DFT results

According to ωB97M-V//ωB97X-D3(BJ), the gas-phase dissociative electron attachment e⁻ + TiCp(NH2)3 → Ti(NH2)3⁻ + Cp (remark: not checked against measurements; a ground state's spin is unsure; spin-contaminated) has a thermochemical threshold energy at 0 K of 3.29 eV.

At the PBE0-D3(BJ)//ωB97X-D3(BJ) level, the process CF₃OCHF₂(g) + e⁻ → CF₃OCF₂(g) + H⁺(g) + 2e⁻ (parent molecule: difluoromethyl trifluoromethyl ether) shows a thermochemical threshold energy at 0 K of 17.88 eV.

According to CCSD(T)//ωB97X-D3(BJ), electron-impact dissociative attachment of PbH₂ gas forming PbH and H⁻ (remark: not checked against measurements) has a thermochemical threshold energy at 0 K of 1.44 eV.

At the B2GP-PLYP-D3(BJ)//ωB97X-D3(BJ) level, the SO₂⁻ + O dissociation channel of electron attachment to an isolated SO₃ molecule (remark: not checked against measurements) shows a thermochemical threshold energy at 0 K of 2.21 eV.

According to B2GP-PLYP-D3(BJ)//ωB97X-D3(BJ), the process InOBr(g) + e⁻ → InBr(g) + O⁺(g) + 2e⁻ (remark: not checked against measurements) has a thermochemical threshold energy at 0 K of 15.89 eV.

At the B2GP-PLYP-D3(BJ)//ωB97X-D3(BJ) level, the gas-phase dissociative ionization e⁻ + SiMeCl → SiMe⁺ + Cl + 2 e⁻ (remark: not checked against measurements) shows a thermochemical threshold energy at 0 K of 11.43 eV.

According to PBE0-D3(BJ)//ωB97X-D3(BJ), the gas-phase dissociative electron attachment e⁻ + TiCl(OEt) → TiCl + OEt⁻ (remark: not checked against measurements) has a thermochemical threshold energy at 0 K of 3.15 eV.

According to PBE0-D3(BJ)//ωB97X-D3(BJ), the gas-phase dissociative electron attachment e⁻ + EtSH → CH3CH2S + H⁻ (parent molecule: ethanethiol) (remark: not checked against measurements) has a thermochemical threshold energy at 0 K of 2.97 eV.

According to PBE0-D3(BJ)//ωB97X-D3(BJ), the gas-phase dissociative ionization e⁻ + SnCl3(NEt2) → SnCl3 + NEt2⁺ (rearranged) + 2 e⁻ (remark: not checked against measurements) has a thermochemical threshold energy at 0 K of 7.53 eV.

At the ωB97M-V//ωB97X-D3(BJ) level, the gas-phase dissociative electron attachment e⁻ + nBuNH2 → nBu + NH2⁻ (parent molecule: butylamine) (remark: not checked against measurements) shows a thermochemical threshold energy at 0 K of 2.94 eV.

At the B2GP-PLYP-D3(BJ)//ωB97X-D3(BJ) level, the gas-phase dissociative electron attachment e⁻ + HNMe2 → CH2NHMe + H⁻ (parent molecule: dimethylamine) (remark: not checked against measurements) shows a thermochemical threshold energy at 0 K of 3.30 eV.

At the CCSD(T)//ωB97X-D3(BJ) level, the gas-phase dissociative electron attachment e⁻ + Si(nPr)F3 → Si(nPr)F2⁻ + F (remark: not checked against measurements) shows a thermochemical threshold energy at 0 K of 5.44 eV.

At the PBE0-D3(BJ)//ωB97X-D3(BJ) level, the gas-phase dissociative ionization e⁻ + Ga(MeCp)Me → Ga(MeCp) + CH3⁺ + 2 e⁻ (remark: not checked against measurements) shows a thermochemical threshold energy at 0 K of 10.34 eV.

At the ωB97M-V//ωB97X-D3(BJ) level, the gas-phase ion-pair formation e⁻ + ReO2Me → Re(O)Me⁺ + O⁻ + e⁻ (remark: not checked against measurements; a ground state's spin is unsure) shows a thermochemical threshold energy at 0 K of 13.65 eV.

According to B2GP-PLYP-D3(BJ)//ωB97X-D3(BJ), the gas-phase dissociative ionization e⁻ + SiEt3Cl → SiEt3 + Cl⁺ + 2 e⁻ (remark: not checked against measurements) has a thermochemical threshold energy at 0 K of 17.91 eV.

According to PBE0-D3(BJ)//ωB97X-D3(BJ), the gas-phase dissociative ionization e⁻ + BCl2(OMe) → BCl2⁺ + OCH3 + 2 e⁻ (remark: not checked against measurements) has a thermochemical threshold energy at 0 K of 13.01 eV.